| formula | symmetry | system | method | result |
|---|---|---|---|---|
| TiVGe4 | F222 | - | PBEsol | heat of formation -0.4 eV atom⁻¹ |
| iridium oxide | P42/mnm | under uniaxial strain of -3% in the [001] direction | HSE06 | density of states within about 0.2 eV of the Fermi energy 0.380 states/eV per atom |
| LaZn3 | P63/mmc | - | HISS | density of states within about 0.2 eV of the Fermi energy 0.554 states/eV per atom |
| Bi3GaSe6 | R3m | - | r²SCAN+D3(BJ) | m_e* 0.26 m₀ |
| ScGaAl2N4 | P4mm | - | mBJ | m_e* 0.38 m₀ |
| HfRe | Pm-3m | - | AM05 | incompressibility 224 GPa |
| ordered InP0.5As0.5 | P3m1 | biaxial ε_∥ = +1.2%, (0001) plane | HSE06 | theoretical VBM–CBM gap 0.5 eV |
| ScIn3BN5 | R3m | - | PET-MAD-S 1.6 (machine-learned potential) | lowest optical phonon frequency at Γ (imaginary shown as negative) -320.1 cm-1 |
| CaIrRhO6 | P312 | in the BaIrRhO6 lattice | HSE06 | theoretical VBM–CBM gap 0.0 eV |
| SiCl3 | R-3 | at 8 GPa | HSE06+D3 | theoretical minimum direct band gap 6.204 eV |
| TiNiC | P-62m | - | PBEsol | heat of formation -0.5 eV atom⁻¹ |
| ZrRhAuZn | I-4m2 | - | PBEsol | incompressibility 175 GPa |